- InGaZnO4 (amorphous, low density, 5.53 g/cm³), In atom (neighbours O at 2.06, 2.10, 2.13, 2.14 and 2.40 Å; nearest metal Ga at 3.22 Å), quenched sample no. 6, free of defects: LAK ΔSCF on r2SCAN geometries (remark: not checked against measurements; a learned potential made the glass) In 3d binding energy relative to the average for indium in the defect-free film 0.07 eV
- CN adlayer on the Mo(321) surface, surface cell area 1.11 nm²: RPBE//rev-vdW-DF2 (remark: the surface itself rearranges; a forced packing, past saturation) Ē_f per adsorbate (θ = 11.7 nm⁻², zero of energy: CH4(g), NH3(g), H2(g)) 2.14 eV, Ē_f per adsorbate (θ = 12.6 nm⁻², zero of energy: CH4(g), NH3(g), H2(g)) 2.32 eV
- gas-phase proton-transfer reaction TiCl4 + H2O2 → Ti(OOH)Cl3 + HCl: transition-state theory with Eckart tunneling on ωB97M-V//ωB97X-D3(BJ) (remark: this method missed its lab check on rates) log10 per-collision reaction probability (HPL, 100 °C) -8.9, log10 per-collision reaction probability (HPL, 200 °C) -8.1, log10 per-collision reaction probability (HPL, 300 °C) -7.5, log10 per-collision reaction probability (HPL, 400 °C) -7.1
- titanium–vanadium neutral-atom pair in isolation, lowest-energy electronic solution found: scalar-relativistic r2SCAN HOMO energy at 0.2 Å -4.30 eV, HOMO energy at 0.25 Å -4.09 eV, HOMO energy at 0.3 Å -2.96 eV, HOMO energy at 0.35 Å -3.04 eV, HOMO energy at 0.4 Å -2.86 eV, HOMO energy at 0.45 Å -2.67 eV